First-principles data

Formula; Symmetry; Case; Functional; Remark; Result
splitting of the Ti–N bond of Ti(OH)3-NHTi(OH)3 (a molecular model of the oxidised surface of titanium nitride) on reaction with HF in water; -; 3 further explicit waters, etchant at 1 mol/L, a path on which the metal first binds the new group; ωB97M-V/SMD//B3LYP-D4; "this method missed its lab check; the change with temperature is unreliable; the metal has fewer neighbors than in many solids, so may react far more easily than its film; the metal may hold too few waters; ωB97M-V's barriers on metals are below measured ones; forms with a further bridge, which can be much lower, were left out"; "ΔG‡(80 °C, largest rise from reactants or any earlier minimum) 21.2 kJ mol⁻¹; log10 k (Eyring, per bond, k in s⁻¹, 80 °C, 1 M etchant) 9.7"
surface reaction SiH3Cl_ads → SiH3_ads + Cl_ads on tetragonal MoSi2(110) terminated by both Mo and Si atoms; -; -; RPBE//rev-vdW-DF2; it probably has a faster way to split; "forward activation barrier from the adsorbed reactant 0.13 eV; transition-state energy relative to the gas-phase reactant -0.57 eV"
aqueous Al–Sb oxidation reaction between H2O2 and the Al(OH)2(H2O)–SbH2 molecular cluster model of AlSb; -; 3 further explicit waters, etchant at 1 mol/L, multistep oxidation; LC-ωPBE-D3(BJ)/SMD//B3LYP-D4; "this method missed its lab check; the change with temperature is unreliable; the metal has fewer neighbors than in many solids, so may react far more easily than its film; the metal may hold too few waters; ωB97M-V's barriers on metals are below measured ones"; log10 k (Eyring, per bond, k in s⁻¹, 80 °C, 1 M etchant) 1.6
zinc blende indium arsenide; -; Sn_As, charge -1, no free-carrier scattering, 1e20 defects/cm³; HSE06 (partly with r2SCAN force constants) + T-matrix and Boltzmann transport; the same calculation in r2SCAN missed its lab check on dopants that give free carriers; LTC at 300 K with the defect modelled solely by its mass difference ΔM 24.8 W/m-K
dissociation of adsorbed WO2F into adsorbed WOF and O on W(110); -; -; harmonic transition-state theory on rev-vdW-DF2; this method missed its lab check on barriers; "log10 of the rate constant of the forward reaction in s⁻¹ at 200 °C 11.9; log10 of the rate constant of the forward reaction in s⁻¹ at 300 °C 12.0; log10 of the rate constant of the forward reaction in s⁻¹ at 400 °C 12.2; lg(k_rev/s⁻¹) at 300 °C, site-normalised, unit coverages 6.0"
Ru2Si; Pnma; interstitial Si; LAK + defect scattering theory; "not checked against measurements; a host atom left its site as it relaxed; may depend on the cell's size"; direction-averaged residual resistivity per atomic percent in the dilute limit 83.1 μΩ cm per at.%
TiSi2 (titanium disilicide); Fddd; diffusion of interstitial N, with a the shortest axis and c the longest, in the fastest direction, along [010], under 1 bar of N2, as if the solution stayed dilute and no compound formed; r2SCAN + harmonic transition-state theory; not checked against measurements; "log10 permeability in atoms/(m·s) at 100 °C -3.4; log10 permeability in atoms/(m·s) at 400 °C 6.1; log10 permeability in atoms/(m·s) at 800 °C 10.6"
alpha-quartz silica; -; nearest-neighbor F_O–Ge_Si pair, charge 0, spin 1/2, about C1 symmetry, nucleus: F with 1 Si at 1.58 Å, part of the defect, 2.93 Å from the atom with the most spin; HSE06 hybrid DFT; in a test radical the isotropic part was over 25% off the all-electron value; "¹⁹F isotropic hyperfine interaction A_iso 5.42 MHz; anisotropic ¹⁹F hyperfine constant b (A∥ = a + 2b) 1.44 MHz"
aqueous Ga(OH)2(H2O)-AsH2 + H3PO4 reaction (Ga–As cleavage, GaAs cluster model); -; 6 further explicit waters, etchant at 1 mol/L, a path on which the metal first binds the new group; LC-ωPBE-D3(BJ)/SMD//B3LYP-D4; "this method missed its lab check; the metal has fewer neighbors than in many solids, so may react far more easily than its film; the metal may hold too few waters; ωB97M-V's barriers on metals are below measured ones"; "ΔG‡(25 °C, largest rise from reactants or any earlier minimum) 68.2 kJ mol⁻¹; log10 k (Eyring, per bond, k in s⁻¹, 25 °C, 1 M etchant) 0.8"
zinc- and hafnium-codoped wurtzite Al0.75Sc0.25N, with 2.08% and 2.08% of cation sites occupied, respectively; -; stress-free, one quasi-random Al34Sc12HfZnN48 cell, single domain; r2SCAN meta-GGA; the same calculation in r2SCAN+rVV10 missed its lab check; "d33 14.1 pm/V; d31 -5.3 pm/V; d15 -2.6 pm/V; effective piezoelectric coefficient d33,f of a clamped film along c 8.68 pm/V"
the Ta vacancy on Si/Ta-terminated C40 TaSi2(11-20); -; ideal cut, lowest-energy termination; PBEsol + transition-state theory with r2SCAN vibrations; "the same calculation in r2SCAN missed its lab check on pure metals' adatoms; a lower path may exist; a lower form of the defect may exist; may not be converged with the cell's size; this ideal face wouldn't be stable in equilibrium"; log10 of the single-defect diffusivity transverse to [001] in cm² s⁻¹ at 300 °C -22.2
amorphous In-Ga-Zn oxide (In:Ga:Zn = 1:1:4); -; "In atom (neighbours O at 2.02, 2.05 and 2.07 Å; nearest metal Zn at 3.10 Å; 1.91 Å from the defect) with the most spin in its sphere at an O vacancy (charge +1; the missing O was bonded to 1 In and 2 Zn; nearest metals Zn at 1.8 Å, In at 1.9 Å, Zn at 1.9 Å, Zn at 2.9 Å and In at 3.0 Å)"; HSE06 on r2SCAN geometries; "a learned potential made the glass; this form is never the stable one in HSE06"; "Ns↑ − Ns↓ in the atom's PAW sphere 0.048 electrons; p-electron spin moment of the atom within its PAW sphere 0.062 electrons; d-orbital spin population in the atom's PAW sphere 0.010 electrons"
amorphous In-Ga-Zn-O (In:Ga:Zn = 10:1:1); -; "In atom (neighbours O at 2.06, 2.10, 2.15, 2.23 and 2.33 Å; nearest metal In at 2.96 Å; 2.34 Å from the defect) at an O vacancy (charge +1; the missing O was bonded to 2 In and 1 Ga; nearest metals Ga at 2.0 Å, In at 2.3 Å, In at 2.7 Å, Zn at 3.6 Å and Ga at 3.8 Å)"; r2SCAN meta-GGA; "not checked against measurements; a learned potential made the glass; this method's Ga and In couplings were 30 to 70% too small in two measured radicals; the isotropic part lacks core polarization; this form is never the stable one in HSE06"; "A_iso(¹¹⁵In) 441 MHz; weakest principal hyperfine coupling to the indium-115 nucleus 417 MHz; principal hyperfine parameter Aii of ¹¹⁵In (second largest in magnitude) 418 MHz; principal ¹¹⁵In hyperfine coupling constant of greatest magnitude 488 MHz"
a-InGaZnO4 (cooling rate 3 K/ps); -; "Ga atom (with a share of the trapped electrons; neighbours O at 1.86, 1.89 and 1.92 Å; nearest metal Zn at 2.69 Å; 1.62 Å from the defect) at an O vacancy (charge 0; the missing O was bonded to 1 Ga and 3 Zn; nearest metals Ga at 1.6 Å, Zn at 1.8 Å, Zn at 1.8 Å, Zn at 3.1 Å and Ga at 3.4 Å)"; LAK ΔSCF on r2SCAN geometries; "not checked against measurements; a learned potential made the glass"; EB(Ga 2p) − ⟨EB(Ga 2p, defect-free film)⟩ -0.53 eV
monoclinic HfO2(001) on amorphous SiO2; -; "Hf atom (bonded to 6 O at 1.90 to 2.64 Å; 2.5 Å from the defect's centre; 0.8 Å into the monoclinic HfO2 from the interface) at an O vacancy (charge +1; spin moment 1 μB; 2.6 Å into the monoclinic HfO2 from the interface) in a stack"; PBEsol ΔSCF on HSE06 geometries; "atoms' shifts narrowly missed their lab check; one small model of the interface; the mean of any spin-split line; includes a move of the unpaired electrons, which photoemission may not show; the frozen core made Hf's shifts 21% too large in test molecules"; Hf 4f core-level shift relative to the same atom in the defect-free structure 0.07 eV
gaseous HfBr; -; name: hafnium monobromide; B2GP-PLYP-D3(BJ)//ωB97X-D3(BJ); "not checked against measurements; spin-contaminated"; "vertical electron affinity 0.48 eV; adiabatic EA 0.58 eV; vertical detachment energy (VDE) of the anion 0.69 eV"
substitutional nitrogen impurity (N_O) in amorphous Ga2O3; -; at an O site originally bonded to Ga at 1.90 Å, Ga at 1.90 Å, Ga at 1.98 Å; r2SCAN meta-GGA; "a learned potential made the glass; not checked against measurements, and a related check on crystals missed; a single hole may be bound too weakly; one site in one model"; effective correlation energy U_eff 0.77 eV
rutile SnO2; P42/mnm; Na on Sn's site, charge -3, no free-carrier scattering, 1e20 defects/cm³; r2SCAN + T-matrix and Boltzmann transport; "this method missed its lab check on dopants that give free carriers; the change in the bonds probably reaches beyond the atoms calculated"; "mean rate of pure mass-difference scattering of phonons by defects at 1.5 THz 0.46 ns⁻¹; mean rate of pure mass-difference scattering of phonons by defects at 2 THz 1.5 ns⁻¹; mean rate of pure mass-difference scattering of phonons by defects at 3 THz 7.9 ns⁻¹; mean rate of pure mass-difference scattering of phonons by defects at 4 THz 28 ns⁻¹; mean rate of pure mass-difference scattering of phonons by defects at 6 THz 60 ns⁻¹; mean rate of pure mass-difference scattering of phonons by defects at 8 THz 39 ns⁻¹"
non-crystalline Hf2Si2O5N2; -; reaction Si-O + H2O → Si-OH + H-O of one molecule with one Si-O bond, lowest found in a search over such bonds; r2SCAN on r2SCAN+rVV10 geometries; "barely checked against measurements; a learned potential made the glass; probably about 0.2 eV too low, to judge by coupled cluster on molecules; the search is unsure in glasses with a metal; the attacked bond doesn't fully break"; reaction barrier measured from the free molecule and the empty glass 0.06 eV
the gas-phase reaction Hf(iPr)Cl3 → HfHCl3 + propene; -; -; transition-state theory on ωB97M(2)//PBE0-D3(BJ); not checked against measurements; "base-10 logarithm of the high-pressure limiting rate constant (in s⁻¹) at 200 °C -1.7; base-10 logarithm of the high-pressure limiting rate constant (in s⁻¹) at 300 °C 0.8; base-10 logarithm of the high-pressure limiting rate constant (in s⁻¹) at 400 °C 2.7"
hydroxylated (0001) surface of α-Al2O3 with a bridging OH density of 15.3 nm⁻²; -; "surface O atom (bonded to H and Al, and to Al of the adsorbate; donating 2 H bonds to O; 0.2 Å above the adsorbate-free surface's top heavy atom) beside the adsorbed product of the step (O)2AlMe* + H2O → (O)2Al(OH)* + CH4 (earlier: AlMe3 monomer binds at O-H and loses Me as CH4, then the grafted group loses Me as CH4 to another O-H), coverage 0.73 per nm²"; r2SCAN on r2SCAN+rVV10 geometries; the product may have lower forms; "ground-state Bader charge of O -1.55 e; Bader charge of O with the core hole (hole charge included) -0.93 e"
dissociation of adsorbed CH3CH2CH2 into adsorbed CH3CH2CH and H on Mo(110); -; -; RPBE//rev-vdW-DF2; not checked against measurements; reaction energy relative to isolated adsorbed species, without coadsorbate interactions -0.28 eV
a-InGaO (In:Ga = 1:2); -; O atom (bonded to 1 In and 2 Ga at 1.85 to 2.12 Å), defect-free, quenched sample 1; r2SCAN with semicore states; "such values missed their lab check; a learned potential made the glass"; ¹⁷O QCC (C_Q) 4.50 MHz
c-silicon; -; Mn_Si; DD-RSH-CAM; this method missed its lab check; lowest thermodynamically stable charge state -1 e
atomic F adsorbed on Si0.5Ge0.5(100), with OH on each dimer's Si and H on its Ge, on alternate sides of the row; -; coverage 0.82 per nm²; HSE06-D3//r2SCAN+rVV10; "not checked against measurements; one random arrangement of the alloy; a bond of the surface opens"; "electronic adsorption energy ΔE_ads, exothermic negative -4.04 eV; energy of adsorption from half an isolated F2 molecule -3.27 eV"
gas-phase electron-impact dissociative ionization e + RhF5 → RhF4⁺ + F + 2e; -; -; CCSD(T)//ωB97X-D3(BJ); "not checked against measurements; a ground state's spin is unsure"; thermochemical threshold at 0 K 13.77 eV
reaction Ru(EtCp)(dmpd)* → Ru(CH3C(CH)CHC(CH2)CH3)(EtCp)* + H* on Ru(0001) precovered with 0.6 dmpd per nm²; -; 1.59 nm² cell, dmpd: 2,4-dimethylpentadienyl; harmonic transition-state theory on RPBE//rev-vdW-DF2; "may be too fast, as any rise to the separated fragments isn't counted; the reactant is unbound in this method, so this means little"; "log10 of the rate constant of the forward reaction in s⁻¹ at 200 °C -6.7; log10 of the rate constant of the forward reaction in s⁻¹ at 300 °C -3.6; log10 of the rate constant of the forward reaction in s⁻¹ at 400 °C -1.4"
(Ca + F)-doped rutile TiO2 (8-f.u. cell, 1 Ti replaced with Ca, 2 O replaced with F); -; lowest arrangement found, stress-free, space group P1; DFT (PBEsol); not checked against measurements; "lowest zone-centre optical mode frequency (24-atom cell, LO–TO splitting neglected) 79 cm^-1; highest optical phonon frequency at q = 0 (24-atom cell, no non-analytical correction) 803 cm^-1"
Co(CH2CHCH2) adsorbed on Co/Si-terminated CoSi(100) precovered with 15.4 Si per nm²; -; 1.17 nm² cell; rev-vdW-DF2; "this method missed its lab check on clean surfaces; the surface itself rearranges; the layer rearranges into a higher form than its reference, and a lower one may exist"; "E_f [reference phases: Co(s), CH4(g), H2(g)] 1.53 eV; change in E_ads with respect to the pristine surface (positive = less strongly bound) -0.84 eV"
aqueous cleavage of the Si-Cl bond of Si(OSiH3)(OH)2-Cl (a cluster model of SiO2 with leftover Cl) by water; -; 3 further explicit waters, in pure water, an alternative to the lowest path found, associative path; LC-ωPBE-D3(BJ)/SMD//B3LYP-D4; this method missed its lab check; ΔG‡(25 °C, largest rise from reactants or any earlier minimum) 46.7 kJ mol⁻¹
Al- and F-doped o-Hf0.5Zr0.5O2 (Pca2₁), Al on 12.5% of cation sites and F on 6.25% of anion sites; -; stress-free, one quasi-random Hf14Zr14Al4O60F4 cell; r2SCAN meta-GGA; "not checked against measurements; a more distorted form of the stress-free polar phase is lower; uncertain, as one strain is very soft"; "BH 169 GPa; shear modulus (Voigt–Reuss–Hill average) 80 GPa"
freestanding (100)-oriented ZrO2 thin film 6 cation layers thick, cut from the ferroelectric orthorhombic Pca2_1 phase; -; polar axis c, 1×2 cell, bare, doped with 1 La for Zr and 1 interstitial H per 51 Å² cell, dopants in the middle layers; LDA on r2SCAN+rVV10 geometries; not checked against measurements; "E_sol (from H2O and hexagonal La2O3, releasing m-ZrO2) 0.215 eV per La; absolute change on doping in the vacuum-level difference between the two faces 0.14 eV"